DFT results

compound; symmetry; method; computed least direct gap with spin-orbit coupling [eV]
CaPtO3; P6322; r2SCAN meta-GGA; 2.41
YNbRh2Sb2; Pmn21; r2SCAN meta-GGA; 1.10
KLiPbCl6; P312; r2SCAN+rVV10; 2.08
KBiMgBr6; P312; r2SCAN+rVV10; 2.66
AcIClF; R3m; r2SCAN+rVV10; 3.80
Rb2IF; P4/nmm; r2SCAN+rVV10; 4.39
Bi2CuSbSe5; Cmc21; r2SCAN+rVV10; 0.13
Cs4K3Au3O2; Immm; r2SCAN meta-GGA; 0.57